Computed values

Fe$_7$Co [P2/m] by PBE -> shortest Co nearest-neighbour distance 2.454 angstrom, longest center-to-vertex distance in the Co coordination polyhedron 2.462 angstrom
Zr$_3$CrN$_4$ [Pm$\bar{3}$m] by SCAN -> net magnetic moment μ 0.41 μB per atom
SnTeO$_4$ [Cmmm] by PBEsol -> min. optical phonon freq. at Γ (imag. as negative) -54.21 1/cm
ScFeGe [P$\bar{6}$2m] by LDA -> net magnetic moment μ 0.57 μB per atom
rutile VO2 [P42/mnm], -1% uniaxial strain along [100] by PBEsol -> net magnetic moment μ 0.33 μB per atom
BaSrZrTiO6 [Pmm2], +4.5% biaxial strain in the (001) plane by PBEsol -> average electron effective mass 1.42 m0
Al$_3$InN$_4$ [Pm$\bar{3}$m] by WC -> theoretical minimum direct energy gap 3.110 eV
MgSiN2 [R3m] by BLYP -> min. optical phonon freq. at Γ (imag. as negative) 209.9 1/cm
R8 germanium, (11$\bar{2}$0) plane strained biaxially by -2.25% by Tersoff (force field) (remark: doubtful) -> mean in-plane stress σ$_∥$ (positive = tensile) -0.960 GPa
BaCaZr$_2$O$_6$ [Imm2], uniaxial strain ε = -0.75% along [100] by PBE -> strain-induced change in total energy 0.581 meV atom⁻¹, uniaxial tensile stress (negative in compression) -1.574 GPa
wurtzite copper monochloride, uniaxial strain ε = +1.6% along [1$\bar{1}$00] by r2SCANh (remark: doubtful: it includes the strain energy of another functional's geometry) -> strain-induced change in total energy 0.921 meV atom⁻¹
ZrTa2Si6 [C222], -0.8% biaxial strain in the (010) plane by r2SCAN -> cell volume per atom 14.9 Å^3/atom
Na$_2$LiClBr$_2$ [P3m1] by PBE -> m$_h$* (harmonic average over directions) 1.103 m0
Fe$_5$Pt$_3$Ni$_2$ [P4/mmm] by AM05 -> net magnetic moment μ 1.62 μB per atom
K$_2$PbSnBr$_6$ [P4/mmm], pressure: 1 GPa by PET-OMAD-S (machine-learned potential) -> cell volume per atom 37.3 Å^3/atom
Sc$_2$InGaO$_6$ [P1], P1 site ordering, fraction of unlike pairs = 57% by PBE (remark: doubtful: the cells may differ in a second way, such as a distortion that only some of them made, so their differences needn't come from the stated change) -> ΔE relative to the Cm ordered structure (29% unlike pairs) -9.908 meV atom⁻¹
Ti2PdAu [Pmm2], +1.5% uniaxial strain along [001] by EAM (force field) -> cell volume per atom 17.3 Å^3/atom
CrTaN2 [P4/mmm], spins alternating (100) planes by TPSS -> mean density of states in a window of roughly ±0.4 eV centred on E$_F$ 0.520 states/eV per atom, largest on-site spin moment 2.322 Bohr magnetons
MgMnOTe [Pm] by PBE -> theoretical band gap 0.00 eV
Cu$_2$HOI [Pnma], pressure: 16 GPa by r2SCAN -> theoretical band gap 0.46 eV
Ru$_3$Sn$_2$ [R$\bar{3}$m] by PET-OMat-S (machine-learned potential) -> formation energy 0.09 eV per atom
Sn$_2$Si$_2$S$_4$TeSe$_3$, two-dimensional (2D) nanosheet by PBEsol (remark: doubtful) -> WF 5.17 eV
hcp yttrium [P6$_3$/mmc] by TPSS -> theoretical band gap 0.00 eV [observed: band gap 0 eV (α, a metal, no gap)]
V2Se8I [I422], +1.5% uniaxial strain along [110] by PBE -> cell volume per atom 27.4 Å^3/atom
CdZn$_3$O$_4$ [Imm2] by PBEsol (remark: doubtful: the gap is so narrow that the bands may be inverted) -> average electron effective mass 0.11 m0
MnFeNi$_2$ [Pmmm], (001) plane strained biaxially by -2% by AM05 -> mean density of states in a window of roughly ±0.4 eV centred on E$_F$ 0.986 states/eV per atom, largest on-site spin moment 2.757 Bohr magnetons
Mn$_5$FeSn$_2$ [Amm2] by SevenNet-0 (machine-learned potential) -> cell volume per atom 14.0 Å^3/atom
Ge$_3$Si$_3$N$_8$ [R3] by PET-OMAD-S (machine-learned potential) -> G$_H$ 115.1 GPa, modulus of elasticity (Hill average) 294.6 GPa, elastic stiffness constant C$_{11}$ 409.2 GPa, elastic stiffness constant C$_{12}$ 142.4 GPa, elastic stiffness constant C$_{13}$ 114.0 GPa, elastic stiffness constant C$_{33}$ 446.5 GPa
RuPt$_2$Ni [P4/mmm], uniaxial strain ε = -1.2% along [110] by PET-OMAD-S (machine-learned potential) (remark: without LO-TO splitting) -> highest phonon wavenumber at q = 0 (without LO–TO splitting) 224 1/cm
Hf$_4$C$_3$N [R$\bar{3}$m] by r2SCAN (remark: doubtful: it includes the strain energy of another functional's geometry) -> formation energy -1.44 eV per atom
HfZrN2 [P4/mmm], on the lattice of HfTiN2 by PET-MAD-S 1.6 (machine-learned potential) -> min. optical phonon freq. at Γ (imag. as negative) 166.2 1/cm
In$_2$PAs [P$\bar{4}$m2] by PBE -> bulk modulus B 54 GPa